Computed values

r2SCAN predicts that ScMo2In4 intermetallic [I4/mmm] has a heat of formation of 0.00 eV/atom.